Computed values

shorted metal-ferroelectric-metal structure of Pca2_1 Hf₀.₅Zr₀.₅O₂(001) with Ta-terminated TaN(111) as top and bottom electrodes, abrupt monodomain MFM stack, ordered alloy of 10 cation layers, rs-TaN strained to the ferroelectric's lattice, P with respect to cubic fluorite
functional: PBEsol with a finer k-mesh on r²SCAN+rVV10 geometries
remark: the same calculation in HSE06 missed its lab check; an electrode reconstructed
electron barrier (interface that the polarization points away from): 0.84 eV
electron barrier (interface that the polarization points toward): 1.56 eV
hole barrier (interface that the polarization points away from): 3.21 eV
hole barrier (interface that the polarization points toward): 2.48 eV

InSb:Be (F-43m, N_Be = 4.5×10²⁰ cm⁻³, 3.12% of In sites), neutral dopant repeated periodically, cell clamped at the dopant-free r2SCAN+rVV10 lattice, SO coupling ignored
functional: LAK on r²SCAN geometries
remark: not checked against measurements
shift of the valence band edge on doping (aligned at the host's cores): 0.033 eV
spectral weight kept by the valence band edge: 98 %
share of the valence band edge on Be: 0.3 %
shift of the conduction band edge on doping (aligned at the host's cores): 0.047 eV
spectral weight kept by the conduction band edge: 100 %
share of the conduction band edge on Be: 1.0 %

SiH₂CH₃ coadsorbed with a pre-existing Cp adlayer (1.9 per nm²) on Ni/Si-terminated NiSi(111), 1.54 nm² surface supercell
functional: r²SCAN+rVV10//rev-vdW-DF2
remark: the same calculation in rev-vdW-DF2 missed its lab check on clean surfaces
formation energy (against CH4(g), SiH4(g) and H2(g)): -0.78 eV

amorphous phase of HfSiO₄, reaction Si-O + H2S → Si-SH + H-O of one molecule with one Si-O bond, single typical site, bond length 1.66 Å, target Si coordination: 4 O, leaving O coordination: 1 Si and 2 Hf, angles to the bond at O: 100°, 101°
functional: r²SCAN+rVV10
remark: a learned potential made the glass
zero-point correction to the energy of the molecule beside the bond before it reacts (relative to the free gas and the empty glass): 0.10 eV

a-In-Ga-O (cation ratio In:Ga = 1:2), O atom (neighbours Ga at 1.90 Å (which has 4 O), Ga at 1.95 Å (4 O), Ga at 2.16 Å (5 O), In at 2.29 Å (6 O); 2.85 Å from the defect) at an O vacancy holding one H (charge -1; as H on metal; the missing O was bonded to 1 In and 2 Ga; nearest metals Ga at 1.5 Å, In at 1.6 Å, Ga at 2.3 Å, Ga at 3.3 Å and In at 3.4 Å)
functional: r2SCAN meta-GGA
remark: not checked against measurements; a learned potential made the glass; metals trap two of the electrons, and in HSE06 such forms are almost never as stable as charge +1; without the cell's charged background, about 0.2 eV higher per unit of positive charge; with the core hole its sign may differ
initial-state O 1s binding-energy shift (relative to its element's mean in the defect-free film): 0.72 eV
initial-state O 1s binding-energy shift (relative to the same atom without the defect): 0.76 eV

a-In-Ga-O (cation ratio In:Ga = 3:1), O atom (bonded to 2 In and 1 Ga; 3.54 Å from the defect) at interstitial H (charge -1; as a hydroxyl; nearest metals Ga at 2.7 Å, Ga at 2.7 Å, In at 2.8 Å, In at 2.8 Å and Ga at 3.2 Å)
functional: HSE06 on r²SCAN geometries
remark: such values missed their lab check; a learned potential made the glass; metals trap two of the electrons, and in HSE06 such forms are almost never as stable as charge +1; includes a lasting rearrangement of the glass
quadrupole coupling C_Q of ¹⁷O: 4.89 MHz

near-interface V_Si in a SiO₂/Si₀.₇₅Ge₀.₂₅(001) stack (Si₀.₇₅Ge₀.₂₅ strained to Si), in the Si₀.₇₅Ge₀.₂₅, 7.8 Å away from interface 1, site bonded to 1 germanium and 3 silicon atoms
functional: HISS
remark: one site in one model; one charge is only metastable; the same calculation in HSE06 missed its lab check
transition level above valence band of Si0.75Ge0.25 (+2/+1): -0.28 eV

(101) surface of α-cristobalite SiO₂ with 4.9 Q³ silanols/nm², band of the Si-O stretch of OH bonded to Hf and Si (mixed with the torsion of OH bonded to Si; 2 modes per cell) at the reacting site before the step Hf-O-H* + SiH(NMe2)3 → Hf-O-SiH(NMe2)2* + HNMe2 (earlier: HfCl4 binds at O-H and loses Cl as HCl, then H2O replaces the grafted group's Cl with OH, releasing HCl (three times)), 1.6 nm² supercell
functional: DFT (PBEsol)
remark: such values missed their lab check in r2SCAN+rVV10
harmonic wavenumber (intensity-weighted mean): 845 cm-1

wurtzite GaN [No. 186], Rh_Ga, charge -1, spin 3/2, about C3v symmetry, nucleus: N with 4 Ga at 1.95 to 1.96 Å, 3.24 Å from the atom with the most spin
functional: HSE06 hybrid DFT
isotropic ¹⁴N hyperfine coupling a: 1.78 MHz
axial ¹⁴N hyperfine coupling b (A∥ = a + 2b): 0.22 MHz
quadrupole coupling eQVzz/h of ¹⁴N: 0.03 MHz
net spin on the atom (in its Voronoi cell): 0.015 electrons
net s spin on the atom (in its PAW sphere): 0.002 electrons
net p spin on the atom (in its PAW sphere): 0.006 electrons

indium gallium zinc oxide (InGaZnO₄), oxygen recoil atom, layered Ga/Zn-ordered structure (b < a < c), PKA bonded to 1 Ga and 3 In, 182-atom supercell at 0 K, recoil along [1 -0.25 -0.31], 65° from aiming at a bonded neighbour, passing 0.7 Å from the O atom 4.5 Å ahead, one trajectory after a 13.1 eV recoil
functional: RPBE on r²SCAN geometries
remark: not checked against measurements; may depend on the k-points and the cell's size
energy stored in the relaxed damage: 5.88 eV

SiO₂/4H-SiC(112̄0) stack, O atom (bonded to 2 Si at 1.64 to 1.65 Å with an angle of 139°; 2.1 Å from the defect's centre; 1.1 Å into the amorphous SiO2 from the interface) at a Si vacancy (charge -2; 0.7 Å into the 4H-SiC from the interface) in a stack
functional: r²SCAN ΔSCF on HSE06 geometries
remark: atoms' shifts narrowly missed their lab check; one small model of the interface; atoms move off their sites; not converged with the cell's size
core-level O 1s binding-energy shift (relative to the same atom without the defect): -0.94 eV

amorphous Al2O3 on amorphous InGaZn4O7, Al atom (bonded to 5 O at 1.82 to 1.92 Å; 4.6 Å from the defect's centre; 2.2 Å into the amorphous Al2O3 from the interface) at an O vacancy with added H (charge +3; 2.6 Å into the amorphous Al2O3 from the interface) in a stack
functional: PBEsol ΔSCF on HSE06 geometries
remark: atoms' shifts narrowly missed their lab check; one small model of the interface; includes a wider rearrangement of the stack; atoms move off their sites; the passivant doesn't stay bonded at the defect; the frozen core made Al's shifts 12% off in test molecules
core-level Al 2p binding-energy shift (relative to the mean line inside the amorphous Al2O3 without the defect): 0.47 eV
initial-state part of the Al 2p shift (relative to the mean line inside the amorphous Al2O3 without the defect): 0.59 eV
final-state (screening) part of the Al 2p shift (relative to the mean line inside the amorphous Al2O3 without the defect): -0.12 eV

clean GaN(0001)-2×2 with Ga adatoms, neutral Y atom on Ga's site, 1.05 nm² cell
functional: r²SCAN+rVV10
remark: includes a rearrangement of the surface
mean length of the Y atom's bonds to the host (in the top atomic layer (a site that bears an adatom)): 2.38 Å
mean length of the Y atom's bonds to the host (in the top atomic layer (a threefold site)): 2.24 Å
mean length of the Y atom's bonds to the host (in the third atomic layer): 2.21 Å
mean length of the Y atom's bonds to the host (in the fifth atomic layer): 2.21 Å

hydroxylated wurtzite ZnO(0001), with 5.6 bridging OH per nm², Cl atom (bonded to B, and to Zn of the surface; one of 2 alike) of intact adsorbed BCl3, coverage 0.92 per nm²
functional: PBEsol ΔSCF on r²SCAN+rVV10 geometries
remark: not checked against measurements; the slab has an unscreened polarization field; at best metastable, as a reacted form is lower; a bond of the surface opens
core-level Cl 2p3/2 binding-energy shift (relative to Cl bonded to B in gaseous BCl3): -5.13 eV

an O vacancy with added H near the interface of amorphous HfO2 on monolayer WS2, 1.1 Å into the amorphous HfO2 from interface 1
functional: HSE06+D3(BJ)
remark: one site in one model; the defect moves or rebonds away from this site; a lower structure may be missing; the passivant doesn't stay bonded at the defect; includes a wider rearrangement of the stack; not checked against measurements
binding energy (positive if bound) relative to interstitial H 5.6 Å into the amorphous HfO2 (Fermi level at the VBM of monolayer WS2): -0.25 eV
binding energy (positive if bound) relative to interstitial H 5.6 Å into the amorphous HfO2 (Fermi level at mid-gap of monolayer WS2): -0.25 eV

Re [P63/mmc], Ge migration by the vacancy mechanism, on Re's site, paired with a vacancy of Re
functional: RPBE on r²SCAN geometries
remark: the same calculation in r2SCAN missed its lab check on differences between solutes
activation energy of diffusion with equilibrium vacancies: 4.42 eV
activation energy of diffusion at a fixed vacancy concentration: 1.29 eV

the gas-phase protolysis CrO2Cl2 + CH3CH(CH3)OH → CrO2(CH3CH(CH3)O)Cl + HCl
functional: ωB97M-V//ωB97X-D3(BJ)
remark: this method missed its lab check on transition metals' reaction enthalpies
reaction enthalpy at 298 K: -13.6 kJ/mol
Gibbs energy of reaction at 100 °C and 1 bar: -1.4 kJ/mol
Gibbs energy of reaction at 200 °C and 1 bar: 2.4 kJ/mol
Gibbs energy of reaction at 300 °C and 1 bar: 6.1 kJ/mol
Gibbs energy of reaction at 400 °C and 1 bar: 9.9 kJ/mol

bulk SnF4 [I4/mmm], etch reaction SnF4(s) + 2 NH3(g) → SnF4(NH3)2(g)
functional: HSE06-D3(BJ)//r²SCAN+rVV10
remark: only r2SCAN+rVV10 has a lab check's verdict
overall reaction energy per atom removed: -0.61 eV

the first transition state in the aqueous cleavage of the Ge-Ge bond of Ge(GeH3)(OH)F-GeH3 (a cluster model of germanium) by OH⁻, 3 further explicit waters, etchant at 1 mol/L, associative path; at this point: Ge-O forms and H transfer
functional: ωB97M-V/SMD//B3LYP-D4
Ge-Ge Wiberg bond order (bond to the leaving group): 0.93
intrinsic atomic orbital charge on the central Ge: 0.96 e
intrinsic atomic orbital charge on the leaving Ge: 0.26 e
Ge-O Wiberg bond order (forming bond): 0.26

Ag segregated to the coincidence interface between Ru(0001) and O-terminated alpha-quartz SiO₂(0001), interfacial solute density of one atom per 0.82 nm², 13:4 surface cells in coincidence at 13.9°, SiO₂ side strained by -0.9% and -0.9%
functional: DFT (PBEsol)
remark: not checked against measurements; an idealized interface, with no sites tried inside the SiO2
segregation energy from a substitutional site in bulk Ru (negative if bound) (most stable site): -1.51 eV

HfZrO4 [Pc], La on Hf's site next to a vacancy of O, an ordered alloy, in its lowest form at each charge
functional: HSE06 hybrid DFT
remark: the supercell may bias an open shell's anisotropy; not checked against measurements
lowest principal value of the elastic dipole (positive if it expands the crystal) (charge 0): 9.8 eV
middle principal value of the elastic dipole (positive if it expands the crystal) (charge 0): 12.5 eV
highest principal value of the elastic dipole (positive if it expands the crystal) (charge 0): 14.5 eV

bond scission in SiHBr* yielding SiH* + Br* on Si-terminated HfSi(210) (axes chosen so that b < c < a)
functional: harmonic transition-state theory on RPBE//rev-vdW-DF2
log10 of the forward rate constant in s⁻¹ (200 °C): 12.3
log10 of the forward rate constant in s⁻¹ (300 °C): 12.4
log10 of the forward rate constant in s⁻¹ (400 °C): 12.4
log10 of the backward rate constant in s⁻¹ (300 °C, per site at unit coverages): 10.2

O-covered Ir(111) (0.25 ML, fcc sites, 2×2), Br atom (bonded to Ir of the surface) of adsorbed atomic Br, θ = 0.98 nm⁻²
functional: r²SCAN ΔSCF on r²SCAN+rVV10 geometries
remark: not checked against measurements
core-level Br 3d5/2 binding-energy shift (relative to Br bonded to H in gaseous HBr, after adding the adsorbate-free surface's work function): -4.32 eV
initial-state part of the Br 3d5/2 shift (relative to Br bonded to H in gaseous HBr, after adding the adsorbate-free surface's work function): -0.22 eV
final-state (screening) part of the Br 3d5/2 shift (relative to Br bonded to H in gaseous HBr, after adding the adsorbate-free surface's work function): -4.10 eV

step in which adsorbed HfF₂ and adsorbed H react to give adsorbed HfF and adsorbed HF on Hf/N-terminated HfN(100)
functional: rev-vdW-DF2
remark: this method missed its lab check; freeing the products takes more than this barrier; the path's real top is probably higher; only an estimate, as no saddle converged; a reactant or product has no intact minimum
activation barrier from the separately adsorbed reactants: 3.10 eV

amorphous Ga-Zn oxide (Ga:Zn = 1:5), Zn atom (neighbours O at 1.90, 1.92, 1.92 and 2.03 Å; nearest metal Zn at 2.88 Å; 2.3 Å from the defect) at interstitial H (charge +1; as a hydroxyl; nearest metals Zn at 2.3 Å, Zn at 2.3 Å, Zn at 2.4 Å, Zn at 2.6 Å and Zn at 2.9 Å)
functional: LAK ΔSCF on r²SCAN geometries
remark: not checked against measurements; a learned potential made the glass; without the cell's charged background, about 0.2 eV higher per unit of positive charge
core-level Zn 2p binding-energy shift (relative to its element's mean in the defect-free film): -0.28 eV

wurtzite GaN co-doped with Ca (8.33% of cation sites) and Si (8.33% of cation sites), (0001) film, ε_xx = ε_yy = 0%, single SQS cell (Ga₄₀Ca₄Si₄N₄₈), lowest unconstrained switching pathway found, 48 f.u. switched
functional: r²SCAN+rVV10
remark: not checked against measurements
switching barrier: 99.9 meV per formula unit

Pd/Ti(0001) (single adatom, B step, triangular microfacet)
functional: r²SCAN+rVV10
remark: this method missed its lab check on metal adatoms
adsorption energy at the step's foot, from the free atom (negative if bound): -5.541 eV

the 180° domain wall on (010) in polar orthorhombic (Pca21) Hf0.929Si0.071O2, with the tetragonal pattern reversed and the polar layers in register, which is locally Pbca, one random arrangement of 168 sites
functional: LDA on r²SCAN+rVV10 geometries
remark: not checked against measurements
wall energy: -8 mJ/m²

clean Ni(111), reaction CoCp(CO)2 → Co(C5H5)(CO)* + CO* (dissociative adsorption), surface cell area 0.83 nm²
functional: transition-state theory on r²SCAN+rVV10
remark: this method missed its lab check on barriers
log10 of the rate constant of crossing the barrier in s⁻¹ (from the adsorbed state, 100 °C): 11.1
log10 of the rate constant of crossing the barrier in s⁻¹ (from the adsorbed state, 200 °C): 11.5
log10 of the rate constant of crossing the barrier in s⁻¹ (from the adsorbed state, 300 °C): 11.7
log10 of the rate constant of crossing the barrier in s⁻¹ (from the adsorbed state, 400 °C): 11.9

surface reaction CH₃OH_ads → CH₃_ads + OH_ads on Mo(321) with a F precoverage of 10.8 × 10¹⁴ atoms/cm², 1.11 nm² surface supercell
functional: RPBE//rev-vdW-DF2
remark: a structure isn't fully relaxed; the reactant is unbound in this method, so this means little
activation barrier from the adsorbed reactant: 1.12 eV

perovskite (SrZrO₃)_8 cell with Sc occupying 1 and Nb occupying 1 of the Zr positions, stress-free P1̄ structure, most stable ordering found, pseudocubic frame with a ≤ b ≤ c
functional: PBEsol on r²SCAN+rVV10 geometries
remark: not checked against measurements
mean Born effective charge of O along a: -2.80 e
mean Born effective charge of O along b: -2.83 e
mean Born effective charge of O along c: -2.83 e

reaction SiH₂I₂* → SiH₂I* + I* on Ru/Si-terminated CsCl-type RuSi(110) precovered with 5.1 I per nm², 0.97 nm² surface supercell
functional: harmonic transition-state theory on r²SCAN+rVV10//rev-vdW-DF2
remark: the same calculation in rev-vdW-DF2 missed its lab check on clean surfaces' barriers; the barrier may be too low, as DFT didn't follow the whole path
log10 of the forward rate constant in s⁻¹ (200 °C): 4.1
log10 of the forward rate constant in s⁻¹ (300 °C): 5.5
log10 of the forward rate constant in s⁻¹ (400 °C): 6.5
log10 of the backward rate constant in s⁻¹ (300 °C, per site at unit coverages): 2.5
log10 of the reaction probability per collision from the gas (300 °C, if the layer doesn't block it): -7.2